Relaxed structures from a DFT study of an ordered monolayer of the thiol C12H23F3S (R-SH → RS* + ½ H2, R = 12,12,12-trifluorododecyl) on bare Ir(111)

They can include metastable forms, forms that only their symmetry keeps from distorting, and reference structures, such as a clean host or a free molecule. Many lattices were held, and may come from another functional. Learned potentials proposed many of the starting structures, and made any amorphous part.

A slab (24 C, 6 F, 44 H, 28 Ir and 2 S atoms), relaxed in rev-vdW-DF2 with the first 14 atoms held:
104
Lattice="-9.4882 -2.3477 0 0 -4.6954 0 0 0 42" pbc="T T F"
Ir -6.777 -5.478 1
Ir -4.066 -5.478 1
Ir -8.133 -3.13 1
Ir -5.422 -3.13 1
Ir -2.711 -3.13 1
Ir 0 -3.13 1
Ir -1.355 -0.783 1
Ir -8.133 -6.261 3.213
Ir -6.777 -3.913 3.213
Ir -4.066 -3.913 3.213
Ir -1.355 -3.913 3.213
Ir -5.422 -1.565 3.213
Ir -2.711 -1.565 3.213
Ir 0 -1.565 3.213
Ir -9.483 -7.036 5.407
Ir -8.118 -4.678 5.447
Ir -2.723 -4.681 5.444
Ir -6.776 -2.351 5.415
Ir -4.068 -2.349 5.422
Ir -1.36 -2.34 5.406
Ir -5.421 -4.714 5.455
Ir -5.423 -3.177 7.585
Ir -0.04 -3.104 7.573
Ir -1.331 -0.752 7.589
Ir -6.774 -5.481 7.707
Ir -4.088 -5.499 7.727
Ir -8.164 -3.119 7.706
Ir -2.702 -3.128 7.703
S -7.423 -1.991 9.616
S -3.127 -1.864 9.629
H -9.337 -5.169 9.913
H -5.034 -3.329 10.068
C -8.696 -5.773 10.591
C -4.257 -2.863 10.704
H -0.732 -0.234 10.825
H -3.615 -3.68 11.082
H -8.099 -5.059 11.193
H -5.462 -5.915 11.399
C -0.043 -4.346 11.466
C -4.872 -2.05 11.829
H -6.495 -3.453 12.05
H -1.457 -2.789 11.991
H -8.879 -2.729 11.982
H -4.079 -1.588 12.448
C -0.828 -3.542 12.507
C -5.769 -2.931 12.703
H -2.454 -4.935 12.797
H -0.115 -2.965 13.13
H -5.158 -3.724 13.176
H -7.14 -6.063 13.307
C -1.699 -4.41 13.414
C -6.526 -2.159 13.781
H -1.078 -0.509 13.872
H -8.142 -3.584 13.991
H -3.001 -2.804 14.06
H -5.804 -1.628 14.434
C -2.396 -3.612 14.516
C -7.416 -3.054 14.642
H -4.052 -4.973 14.806
H -6.798 -3.847 15.107
H -1.631 -3.101 15.133
H -8.789 -6.196 15.27
C -3.287 -4.461 15.422
C -8.173 -2.297 15.731
H -2.685 -5.266 15.885
H -0.325 -1.345 15.947
H -4.572 -2.836 16.05
H -7.445 -6.47 16.383
C -3.981 -3.649 16.515
C -9.058 -3.198 16.59
H -5.655 -4.993 16.803
H -8.444 -4.016 17.016
H -3.214 -3.146 17.137
H -0.882 -3.976 17.306
C -4.89 -4.481 17.42
C -0.274 -0.107 17.724
H -4.297 -5.287 17.896
H -6.183 -2.853 18.028
H -1.966 -1.436 17.96
H -9.002 -6.666 18.367
C -5.579 -3.651 18.503
C -1.156 -1.011 18.585
H -7.26 -4.975 18.841
H -0.561 -1.87 18.942
H -4.81 -3.137 19.109
C -6.465 -4.482 19.431
H -2.374 -4.127 19.427
C -1.761 -4.975 19.784
H -5.864 -5.286 19.89
H -7.765 -2.861 20.113
H -3.443 -1.643 20.09
H -0.952 -4.546 20.397
C -7.096 -3.63 20.534
C -2.613 -1.195 20.663
F -8.903 -5.166 20.867
H -6.324 -3.11 21.123
H -2.011 -2.021 21.075
F -4.02 -4.112 21.416
C -7.91 -4.437 21.512
C -3.226 -5.166 21.834
F -7.159 -5.348 22.193
F -8.544 -3.658 22.426
F -4.024 -1.279 22.583
F -2.287 -4.63 22.664

A slab (24 C, 6 F, 44 H, 28 Ir and 2 S atoms), relaxed in rev-vdW-DF2 with the first 14 atoms held:
104
Lattice="-9.4882 -2.3477 0 0 -4.6954 0 0 0 42" pbc="T T F"
Ir -6.777 -5.478 1
Ir -4.066 -5.478 1
Ir -8.133 -3.13 1
Ir -5.422 -3.13 1
Ir -2.711 -3.13 1
Ir 0 -3.13 1
Ir -1.355 -0.783 1
Ir -8.133 -6.261 3.213
Ir -6.777 -3.913 3.213
Ir -4.066 -3.913 3.213
Ir -1.355 -3.913 3.213
Ir -5.422 -1.565 3.213
Ir -2.711 -1.565 3.213
Ir 0 -1.565 3.213
Ir -8.132 -4.694 5.407
Ir -2.719 -4.688 5.443
Ir -0.007 -4.689 5.401
Ir -4.06 -2.352 5.421
Ir -6.766 -2.344 5.413
Ir -5.416 -4.715 5.465
Ir -1.354 -2.35 5.454
Ir -8.138 -3.117 7.564
Ir -5.443 -3.149 7.592
Ir -1.327 -0.753 7.593
Ir -6.778 -5.475 7.719
Ir -4.085 -5.49 7.722
Ir -2.709 -3.135 7.709
Ir -0.004 -3.135 7.71
S -8.16 -5.237 9.614
S -3.195 -1.872 9.627
H -5.306 -3.068 9.909
H -7.687 -2.831 10.316
C -4.6 -2.563 10.607
H -0.631 -0.412 10.655
C -8.124 -6.642 10.801
H -5.118 -1.68 11.018
H -3.637 -4.388 11.251
C -9.485 -6.95 11.408
H -7.424 -6.289 11.58
H -0.52 -3.664 11.68
C -4.155 -3.52 11.702
H -6.094 -4.464 11.845
H -8.779 -4.063 12.364
H -3.419 -3.025 12.364
C -5.367 -3.973 12.522
C -9.309 -3.133 12.651
H -1.79 -1.676 12.66
H -5.891 -3.081 12.917
H -4.532 -5.815 13.318
H -8.64 -2.615 13.367
C -1.122 -1.143 13.364
H -1.657 -4.911 13.649
C -5.038 -4.903 13.689
H -7.007 -5.793 13.821
H -0.364 -2.937 14.31
H -4.309 -4.41 14.36
C -6.283 -5.285 14.489
C -0.875 -2 14.607
H -2.856 -2.862 14.742
H -6.794 -4.362 14.828
H -0.163 -1.472 15.273
H -5.489 -2.405 15.371
C -2.136 -2.338 15.4
C -6.004 -6.176 15.698
H -2.64 -1.402 15.711
H -7.97 -2.375 15.791
H -1.365 -4.142 16.319
H -5.296 -5.663 16.378
C -7.273 -1.843 16.468
C -1.853 -3.198 16.632
H -7.797 -5.608 16.764
H -3.837 -4.043 16.828
H -1.112 -2.679 17.272
H -6.506 -3.633 17.424
C -3.098 -3.515 17.461
C -7.024 -2.697 17.711
H -9.003 -3.558 17.758
H -3.588 -2.57 17.766
H -6.337 -2.166 18.397
H -2.319 -0.61 18.401
C -8.318 -3.03 18.452
H -8.832 -6.783 18.721
C -2.799 -4.354 18.703
H -4.756 -5.24 18.956
H -2.052 -3.827 19.328
H -7.617 -4.82 19.466
C -4.039 -4.644 19.549
C -8.121 -3.87 19.715
H -0.612 -2.425 19.713
H -4.552 -3.699 19.796
C -9.468 -4.158 20.376
H -7.47 -3.34 20.424
H -3.172 -1.641 20.631
H -0.521 -0.872 20.575
C -3.695 -5.387 20.842
F -5.799 -1.806 20.922
H -3.033 -4.783 21.486
F -8.684 -6.067 21.579
C -4.915 -5.733 21.658
C -9.373 -4.887 21.692
F -5.608 -4.63 22.057
F -1.142 -2.87 22.158
F -8.764 -4.161 22.66
F -4.604 -1.755 22.769

A slab (24 C, 6 F, 44 H, 28 Ir and 2 S atoms), relaxed in rev-vdW-DF2 with the first 14 atoms held:
104
Lattice="-9.4882 -2.3477 0 0 -4.6954 0 0 0 42" pbc="T T F"
Ir -6.777 -5.478 1
Ir -4.066 -5.478 1
Ir -8.133 -3.13 1
Ir -5.422 -3.13 1
Ir -2.711 -3.13 1
Ir 0 -3.13 1
Ir -1.355 -0.783 1
Ir -8.133 -6.261 3.213
Ir -6.777 -3.913 3.213
Ir -4.066 -3.913 3.213
Ir -1.355 -3.913 3.213
Ir -5.422 -1.565 3.213
Ir -2.711 -1.565 3.213
Ir 0 -1.565 3.213
Ir -8.125 -4.69 5.409
Ir -5.418 -4.699 5.416
Ir -2.712 -4.696 5.424
Ir -0.004 -4.689 5.407
Ir -6.762 -2.333 5.444
Ir -1.365 -2.332 5.441
Ir -4.067 -2.367 5.458
Ir -4.063 -5.52 7.594
Ir -9.455 -5.444 7.589
Ir -8.164 -3.104 7.577
Ir -6.8 -5.475 7.703
Ir -5.42 -3.133 7.717
Ir -2.729 -3.135 7.717
Ir -1.347 -0.777 7.699
S -6.047 -4.391 9.617
S -1.687 -4.119 9.583
H -7.999 -2.947 9.994
H -3.516 -0.883 10.257
C -7.398 -3.625 10.634
C -2.843 -4.902 10.81
H -8.049 -4.46 10.955
H -3.437 -4.07 11.229
H -5.997 -2.186 11.401
H -1.392 -1.693 11.396
C -6.755 -2.886 11.803
C -2.04 -0.936 11.88
H -0.462 -4.172 12.163
H -5.477 -4.559 12.318
H -7.524 -2.258 12.293
H -2.756 -1.502 12.51
C -1.208 -4.713 12.778
C -6.113 -3.817 12.837
H -1.865 -3.935 13.215
H -6.904 -4.402 13.349
H -4.495 -2.483 13.327
H -9.317 -3.888 13.46
C -5.268 -3.068 13.864
C -0.496 -0.772 13.899
H -8.426 -6.351 14.25
H -3.981 -4.739 14.356
H -5.894 -2.322 14.391
H -1.246 -1.332 14.494
C -9.18 -6.913 14.835
C -4.585 -3.976 14.887
H -0.362 -3.801 15.275
H -2.914 -2.665 15.283
H -5.352 -4.539 15.455
H -7.834 -3.771 15.515
C -3.692 -3.206 15.859
C -8.48 -2.987 15.955
H -6.877 -6.266 16.285
H -2.417 -4.87 16.41
H -4.29 -2.423 16.365
H -9.241 -3.527 16.554
C -3.015 -4.084 16.911
C -7.646 -2.103 16.881
H -8.288 -6.008 17.316
H -1.344 -2.762 17.287
H -3.791 -4.619 17.494
H -6.343 -3.689 17.571
C -2.123 -3.294 17.868
C -6.964 -2.881 18.005
H -5.3 -1.534 18.316
H -2.725 -2.504 18.359
H -0.836 -0.24 18.457
H -7.737 -3.393 18.614
C -1.459 -4.158 18.94
C -6.103 -2.007 18.916
H -6.713 -5.873 19.317
H -9.281 -5.188 19.365
H -2.241 -4.696 19.507
H -4.865 -3.613 19.673
C -0.608 -3.345 19.916
C -5.484 -2.79 20.075
H -1.228 -2.551 20.367
H -3.81 -1.431 20.434
H -8.826 -2.633 20.619
H -6.285 -3.26 20.67
C -0.018 -4.214 21.027
C -4.636 -1.906 20.99
H -5.242 -5.797 21.435
F -7.704 -5.04 21.436
H -0.812 -4.739 21.583
F -3.208 -3.697 21.678
C -8.721 -5.769 22.04
C -4.016 -2.669 22.133
F -0.004 -2.512 22.702
F -4.948 -3.248 22.94
F -3.228 -1.879 22.912
F -8.124 -6.56 22.969

A slab (12 C, 3 F, 22 H, 16 Ir and 1 S atoms), relaxed in rev-vdW-DF2 with the first 8 atoms held:
54
Lattice="2.7109 4.6954 0 -2.7109 4.6954 0 0 0 42" pbc="T T F"
Ir 0 1.565 1
Ir -1.355 3.913 1
Ir 1.355 3.913 1
Ir 0 6.261 1
Ir 0 3.13 3.213
Ir -1.355 5.478 3.213
Ir 1.356 5.478 3.213
Ir 0 7.826 3.213
Ir 1.348 2.353 5.436
Ir 0 4.697 5.414
Ir 1.353 7.043 5.414
Ir 2.701 4.704 5.459
Ir -1.369 3.92 7.592
Ir 0.042 6.236 7.595
Ir 0.019 1.556 7.731
Ir 1.374 3.903 7.722
S 0.545 2.831 9.634
H -0.196 6.114 10.038
H -2.106 3.703 10.524
C -0.817 6.793 10.661
C 0.024 7.881 11.311
H -1.348 6.177 11.411
H 2.077 3.95 11.77
H 1.578 6.504 11.917
H -0.197 4.102 12.214
C 0.962 7.304 12.374
C -0.834 3.658 13.003
H 0.362 6.814 13.167
H -1.45 4.489 13.405
H 0.641 2.249 13.73
H 1.656 4.536 13.955
C 0.044 3.098 14.122
C 0.987 4.131 14.738
H -0.601 2.67 14.914
H 0.394 4.995 15.102
H -0.321 7.384 15.542
H -1.92 4.937 15.702
C 1.824 3.577 15.89
C -2.626 4.597 16.484
H 1.149 3.208 16.687
H 2.232 5.497 16.797
H -1.28 3.154 17.385
H -0.104 5.34 17.583
C -1.852 4.054 17.684
C -0.904 5.084 18.301
H -1.462 6.015 18.499
H 0.142 8.41 18.454
H 0.319 3.678 19.455
F 1.653 5.98 19.454
C -0.288 4.585 19.611
H -1.075 4.328 20.339
C 0.601 5.605 20.27
F -0.068 6.765 20.574
F 1.157 5.149 21.424

A slab (12 C, 3 F, 22 H, 16 Ir and 1 S atoms), relaxed in rev-vdW-DF2 with the first 8 atoms held:
54
Lattice="-5.4218 0 0 0 -4.6954 0 0 0 42" pbc="T T F"
Ir -2.711 -3.13 1
Ir 0 -3.13 1
Ir -4.066 -0.783 1
Ir -1.355 -0.783 1
Ir -4.066 -3.913 3.213
Ir -1.355 -3.913 3.213
Ir -2.711 -1.565 3.213
Ir 0 -1.565 3.213
Ir -5.415 -4.686 5.444
Ir -1.35 -2.351 5.42
Ir -4.07 -2.345 5.42
Ir -2.72 -0.007 5.424
Ir -2.685 -3.159 7.599
Ir -1.388 -0.762 7.582
Ir -0.007 -3.126 7.7
Ir -4.057 -0.787 7.705
S -4.603 -2.049 9.611
H -1.131 -0.603 9.975
H -1.906 -2.869 10.638
C -0.499 -1.243 10.627
H -5.366 -0.577 11.314
C -1.337 -2.269 11.374
H -2.915 -0.856 11.802
H -0.68 -2.972 11.92
H -3.814 -3.122 12.357
C -2.295 -1.588 12.355
C -3.203 -2.568 13.097
H -1.71 -1 13.089
H -2.586 -3.33 13.612
H -4.719 -1.107 13.599
H -0.263 -3.37 14.134
C -4.114 -1.879 14.113
H -3.49 -1.329 14.845
C -5.044 -2.833 14.861
H -4.443 -3.616 15.365
H -1.092 -1.334 15.391
H -2.119 -3.571 15.904
C -0.505 -2.129 15.892
C -1.452 -3.071 16.634
H -5.281 -1.605 16.626
H -0.868 -3.878 17.114
H -2.889 -1.56 17.219
H -3.916 -3.799 17.749
C -2.294 -2.363 17.695
H -1.624 -1.856 18.416
C -3.225 -3.306 18.458
H -2.63 -4.102 18.934
H -4.697 -1.811 19.066
C -4.029 -2.559 19.523
F -0.283 -4.272 19.601
H -3.362 -2.019 20.215
C -4.885 -3.462 20.37
F -4.145 -4.306 21.148
F -0.291 -2.766 21.2

A slab (12 C, 3 F, 22 H, 16 Ir and 1 S atoms), relaxed in rev-vdW-DF2 with the first 8 atoms held:
54
Lattice="2.7109 4.6954 0 -2.7109 4.6954 0 0 0 42" pbc="T T F"
Ir 0 1.565 1
Ir -1.355 3.913 1
Ir 1.355 3.913 1
Ir 0 6.261 1
Ir 0 3.13 3.213
Ir -1.355 5.478 3.213
Ir 1.356 5.478 3.213
Ir 0 7.826 3.213
Ir -1.352 2.351 5.432
Ir -0.002 4.696 5.415
Ir -1.357 7.039 5.417
Ir -2.704 4.699 5.454
Ir 1.375 3.924 7.585
Ir -0.038 6.238 7.606
Ir -0.006 1.561 7.723
Ir -1.356 3.915 7.722
S -0.838 2.655 9.627
H 1.378 3.646 9.936
C 0.541 3.376 10.619
H -0.208 5.387 10.745
H 0.89 2.542 11.257
C 0.1 4.578 11.437
H 2.119 5.295 11.693
H -0.783 4.321 12.052
C 1.245 5.058 12.332
H 0.607 7.116 12.527
H 1.565 4.228 12.992
C 0.896 6.275 13.188
H 0.227 2.234 13.453
H 0.008 6.048 13.81
C -0.652 2.001 14.085
H -1.235 4.069 14.388
H -0.348 1.137 14.71
C -0.94 3.192 14.997
H 1.132 3.771 15.212
H 0.902 7.659 15.644
C 0.264 3.553 15.866
H -0.226 5.631 16.221
H 0.557 2.663 16.459
C 0.039 4.732 16.81
H 2.133 5.228 16.999
H -0.826 4.523 17.466
C 1.272 5.022 17.666
H 0.84 7.104 18.091
H 1.543 4.112 18.235
C 1.101 6.184 18.644
H 0.508 1.997 18.784
H 0.269 5.972 19.335
C -0.328 1.715 19.448
H -0.031 0.794 19.976
F -0.932 3.973 19.961
C -0.448 2.79 20.493
F 0.763 3.094 21.05
F -1.294 2.456 21.504

A slab (12 C, 3 F, 22 H, 20 Ir and 1 S atoms), relaxed in rev-vdW-DF2 with the first 10 atoms held:
58
Lattice="-6.7773 2.3477 0 0 -4.6954 0 0 0 42" pbc="T T F"
Ir -2.711 -3.13 1
Ir 0 -3.13 1
Ir -4.066 -0.783 1
Ir -1.355 -0.783 1
Ir -5.422 1.565 1
Ir -1.355 -3.913 3.213
Ir -5.422 -1.565 3.213
Ir -2.711 -1.565 3.213
Ir 0 -1.565 3.213
Ir -4.066 0.782 3.213
Ir -0.006 -4.684 5.445
Ir -4.064 -2.35 5.412
Ir -1.351 -2.345 5.417
Ir -5.429 0.001 5.426
Ir -2.696 -0.006 5.434
Ir -2.739 -3.154 7.607
Ir -4.057 -0.785 7.617
Ir -5.382 1.599 7.588
Ir -6.769 -0.776 7.704
Ir -1.374 -0.783 7.723
S -0.753 -2.025 9.632
H -5.543 1.749 9.808
H -4.868 -0.653 10.352
C -6.107 1.098 10.52
H -3.37 -3.47 10.926
C -5.179 0.067 11.138
H -6.56 1.77 11.27
H -2.699 -1.055 11.725
C -3.933 0.723 11.738
H -5.719 -0.511 11.912
H -1.207 -3.818 12.296
H -4.234 -3.179 12.45
C -3.024 -0.28 12.447
C -1.8 0.373 13.086
H -0.606 -1.438 13.195
H -3.603 -0.81 13.229
H -5.852 -1.831 13.659
H -2.129 -3.515 13.771
C -0.912 -0.606 13.858
C -6.455 -2.292 14.466
H -5.155 0.672 14.604
H -1.509 -1.075 14.666
H -6.777 -1.457 15.117
H -3.821 -1.96 15.235
C -5.566 1.454 15.271
C -4.425 -2.513 15.981
H -6.179 0.925 16.026
H -3.048 0.514 16.103
H -4.854 -1.749 16.657
C -3.51 -3.441 16.782
H -1.817 -2.063 16.8
C -2.418 -2.655 17.51
F -0.801 0.276 17.46
H -4.111 0.687 17.515
H -2.856 -1.947 18.233
C -1.455 -3.52 18.278
F -0.48 -2.787 18.892
F -2.071 0.432 19.246

A slab (12 C, 3 F, 22 H, 20 Ir and 1 S atoms), relaxed in rev-vdW-DF2 with the first 10 atoms held:
58
Lattice="-6.7773 2.3477 0 0 -4.6954 0 0 0 42" pbc="T T F"
Ir -2.711 -3.13 1
Ir 0 -3.13 1
Ir -4.066 -0.783 1
Ir -1.355 -0.783 1
Ir -5.422 1.565 1
Ir -1.355 -3.913 3.213
Ir -5.422 -1.565 3.213
Ir -2.711 -1.565 3.213
Ir 0 -1.565 3.213
Ir -4.066 0.782 3.213
Ir -4.073 -2.344 5.421
Ir -1.352 -2.346 5.421
Ir -5.411 -0.009 5.44
Ir -2.711 0 5.413
Ir -0.013 -0.007 5.44
Ir -2.713 -3.124 7.569
Ir -6.756 -0.786 7.62
Ir -5.44 1.559 7.62
Ir -4.081 -0.784 7.729
Ir -1.339 -0.787 7.717
S -2.692 -0.59 9.608
H -0.791 -2.922 10.211
H -3.311 -2.839 10.306
C -2.69 -2.045 10.749
C -1.299 -2.532 11.119
H -0.155 -0.691 11.074
H -5.3 -0.15 11.52
H -3.213 -1.644 11.635
H -1.429 -3.399 11.796
C -0.413 -1.49 11.796
C -5.908 0.247 12.359
H -4.847 -2.578 12.548
H -0.977 -1.004 12.618
H -3.189 0.227 12.909
H -6.166 -0.622 12.995
C -5.081 1.239 13.175
C -3.792 0.644 13.74
H -2.629 -2.228 13.845
H -5.698 1.625 14.011
H -1.107 -4.182 14.414
H -4.041 -0.214 14.394
C -2.947 -3.045 14.521
C -1.715 -3.664 15.183
H -0.473 -1.889 15.194
H -3.57 -2.566 15.297
C -0.844 -2.643 15.915
H -5.816 -1.494 15.916
H -2.04 0.25 15.895
H -1.461 -2.094 16.648
C -6.44 -0.939 16.64
H -5.121 0.805 16.663
H -0.044 -4.024 17.368
F -3.634 -1.3 17.36
C -5.577 0.093 17.371
H -6.181 0.677 18.085
C -4.455 -0.528 18.16
F -3.65 0.405 18.743
F -4.907 -1.352 19.152

A slab (12 C, 3 F, 22 H, 20 Ir and 1 S atoms), relaxed in rev-vdW-DF2 with the first 10 atoms held:
58
Lattice="-6.7773 2.3477 0 0 -4.6954 0 0 0 42" pbc="T T F"
Ir -2.711 -3.13 1
Ir 0 -3.13 1
Ir -4.066 -0.783 1
Ir -1.355 -0.783 1
Ir -5.422 1.565 1
Ir -1.355 -3.913 3.213
Ir -5.422 -1.565 3.213
Ir -2.711 -1.565 3.213
Ir 0 -1.565 3.213
Ir -4.066 0.782 3.213
Ir -4.068 -2.347 5.407
Ir -1.353 -2.334 5.447
Ir -5.437 -0.007 5.435
Ir -2.706 0.004 5.426
Ir -0.008 0.003 5.419
Ir -2.74 -3.101 7.604
Ir -4.064 -0.795 7.617
Ir -5.384 1.539 7.589
Ir -6.753 -0.791 7.707
Ir -1.354 -0.781 7.724
S -0.782 -4.218 9.634
H -5.582 1.393 9.844
H -4.895 -0.894 10.347
C -6.14 2.059 10.543
H -3.409 -2.769 10.961
C -5.212 -1.597 11.145
H -6.603 1.408 11.305
H -2.727 -0.474 11.699
C -3.969 -2.244 11.761
H -5.751 -1.001 11.906
H -1.239 -2.387 12.318
C -3.055 -1.227 12.442
H -4.272 -3.018 12.492
C -1.834 -1.87 13.098
H -3.631 -0.673 13.211
H -0.651 -0.051 13.186
H -5.884 0.355 13.66
H -2.166 -2.665 13.794
C -0.95 -0.879 13.857
C -6.487 0.819 14.466
H -5.201 -2.134 14.595
H -1.546 -0.406 14.662
H -0.025 -2.361 15.122
H -3.839 0.523 15.21
C -5.602 1.777 15.265
H -6.214 -2.395 16.023
C -4.451 1.055 15.965
H -3.112 -1.943 16.122
H -4.869 0.274 16.628
H -1.83 -4.059 16.727
C -3.548 -2.715 16.782
F -0.852 -1.7 17.448
C -2.428 -3.502 17.467
H -4.151 -2.186 17.542
C -1.463 -2.647 18.245
H -2.839 0.454 18.174
F -0.455 -3.384 18.798
F -2.066 -1.959 19.261
